Computed values

Q: What does DFT (r2SCAN) give for InSeCl (P2$_1$/c, No. 14)?
A: The electron-phonon coupling λ with 0.05 electrons per atom in r2SCAN is 0.55, the logarithmic mean energy of the phonons that couple with 0.05 electrons per atom in r2SCAN is 13.1 meV, the superconducting temperature by anisotropic theory with 0.05 electrons per atom in r2SCAN is 2.4 K and the superconducting temperature with 0.05 electrons per atom in r2SCAN is 2.4 K.

Q: What does DFT (r2SCAN) give for PtS2 (P-3m1)?
A: The electron-phonon coupling λ with 0.05 electrons per atom in r2SCAN is 0.43, the logarithmic mean energy of the phonons that couple with 0.05 electrons per atom in r2SCAN is 22.5 meV, the superconducting temperature by anisotropic theory with 0.05 electrons per atom in r2SCAN is 1.5 K and the superconducting temperature with 0.05 electrons per atom in r2SCAN is 1.4 K.

Q: What does DFT (r2SCAN) give for SrCaSi (Pnma, No. 62)?
A: The electron-phonon coupling λ with 0.05 electrons per atom in r2SCAN is 0.186, the logarithmic mean energy of the phonons that couple with 0.05 electrons per atom in r2SCAN is 14.0 meV, the superconducting temperature by anisotropic theory with 0.05 electrons per atom in r2SCAN is 0.0 K and the superconducting temperature with 0.05 electrons per atom in r2SCAN is 0.0 K.

Task: estimate the DFT (r2SCAN) result for alpha-Al2O3 (R-3c).
Answer: electron-phonon coupling λ with 0.05 electrons per atom in r2SCAN 0.354, logarithmic mean energy of the phonons that couple with 0.05 electrons per atom in r2SCAN 51.0 meV, superconducting temperature by anisotropic theory with 0.05 electrons per atom in r2SCAN 0.8 K and superconducting temperature with 0.05 electrons per atom in r2SCAN 1.0 K

Task: estimate the DFT (r2SCAN) result for Na$_2$HgO$_2$ (I4/mmm, No. 139).
Answer: electron-phonon coupling λ with 0.05 electrons per atom in r2SCAN 0.216, logarithmic mean energy of the phonons that couple with 0.05 electrons per atom in r2SCAN 22.3 meV, superconducting temperature by anisotropic theory with 0.05 electrons per atom in r2SCAN 0.0 K and superconducting temperature with 0.05 electrons per atom in r2SCAN 0.0 K

Task: estimate the DFT (r2SCAN) result for LuBiTe$_3$ (R3m, No. 160).
Answer: electron-phonon coupling λ with 0.05 electrons per atom in r2SCAN 0.81, logarithmic mean energy of the phonons that couple with 0.05 electrons per atom in r2SCAN 7.0 meV, superconducting temperature by anisotropic theory with 0.05 electrons per atom in r2SCAN 4.3 K and superconducting temperature with 0.05 electrons per atom in r2SCAN 3.7 K

Q: What does DFT (r2SCAN) give for Bi2Se3 (Pnma)?
A: The electron-phonon coupling λ with 0.05 electrons per atom in r2SCAN is 0.77, the logarithmic mean energy of the phonons that couple with 0.05 electrons per atom in r2SCAN is 7.4 meV, the superconducting temperature by anisotropic theory with 0.05 electrons per atom in r2SCAN is 3.6 K and the superconducting temperature with 0.05 electrons per atom in r2SCAN is 3.5 K.

Q: What does DFT (r2SCAN) give for LiCaBi (Pnma, No. 62)?
A: The electron-phonon coupling λ with 0.05 electrons per atom in r2SCAN is 0.15, the logarithmic mean energy of the phonons that couple with 0.05 electrons per atom in r2SCAN is 14.7 meV, the superconducting temperature by anisotropic theory with 0.05 electrons per atom in r2SCAN is 0.0 K and the superconducting temperature with 0.05 electrons per atom in r2SCAN is 0.0 K.

Q: What does DFT (r2SCAN) give for Dy$_2$O$_2$Te (I4/mmm, No. 139)?
A: The electron-phonon coupling λ with 0.05 electrons per atom in r2SCAN is 0.081, the logarithmic mean energy of the phonons that couple with 0.05 electrons per atom in r2SCAN is 20.9 meV, the superconducting temperature by anisotropic theory with 0.05 electrons per atom in r2SCAN is 0.0 K and the superconducting temperature with 0.05 electrons per atom in r2SCAN is 0.0 K.

Task: estimate the DFT (r2SCAN) result for Sb4SiTe7 (P-3m1).
Answer: electron-phonon coupling λ with 0.05 electrons per atom in r2SCAN 1.29, logarithmic mean energy of the phonons that couple with 0.05 electrons per atom in r2SCAN 7.1 meV, superconducting temperature by anisotropic theory with 0.05 electrons per atom in r2SCAN 9.0 K and superconducting temperature with 0.05 electrons per atom in r2SCAN 8.8 K

Task: estimate the DFT (r2SCAN) result for HfGeTe$_3$ (Pnma, No. 62).
Answer: electron-phonon coupling λ with 0.05 electrons per atom in r2SCAN 0.57, logarithmic mean energy of the phonons that couple with 0.05 electrons per atom in r2SCAN 6.7 meV, superconducting temperature by anisotropic theory with 0.05 electrons per atom in r2SCAN 1.5 K and superconducting temperature with 0.05 electrons per atom in r2SCAN 1.3 K

Task: estimate the DFT (r2SCAN) result for LiCaAs (Pnma, No. 62).
Answer: electron-phonon coupling λ with 0.05 electrons per atom in r2SCAN 0.17, logarithmic mean energy of the phonons that couple with 0.05 electrons per atom in r2SCAN 20.4 meV, superconducting temperature by anisotropic theory with 0.05 electrons per atom in r2SCAN 0.0 K and superconducting temperature with 0.05 electrons per atom in r2SCAN 0.0 K